First-principles data

(011̄1)-oriented trigonal Ni₉CdInSnN₃ surface in P3m1, no. 156 by PET-MAD, on structures that it relaxed and DFT didn't (remark: on the Ni3CdInSn side of (01−11), next to Ni) => energy barrier for H₂(ads) dissociation from a machine learning force field (MLFF), with structures optimised by the same model 0.11 eV, H₂ dissociation TS energy from a machine-learning potential on structures it optimized -0.41 eV, E_ads(dissociated H₂, adjacent fragments, MLIP//MLIP) -0.43 eV
(311̄)-oriented monoclinic CoGe surface in C2/m, no. 12 by PET-MAD, on structures that it relaxed and DFT didn't (remark: on (31−1), next to Co) => energy barrier for H₂(ads) dissociation from a machine learning force field (MLFF), with structures optimised by the same model 0.13 eV, H₂ dissociation TS energy from a machine-learning potential on structures it optimized -0.43 eV, E_ads(dissociated H₂, adjacent fragments, MLIP//MLIP) -0.43 eV
(101̄0)-oriented trigonal Ti₂Cd₂B₃ surface in P3̄m1, no. 164 by PET-MAD, on structures that it relaxed and DFT didn't (remark: on (10−10), next to Ti) => energy barrier for H₂(ads) dissociation from a machine learning force field (MLFF), with structures optimised by the same model 0.27 eV, H₂ dissociation TS energy from a machine-learning potential on structures it optimized -0.33 eV, E_ads(dissociated H₂, adjacent fragments, MLIP//MLIP) -1.87 eV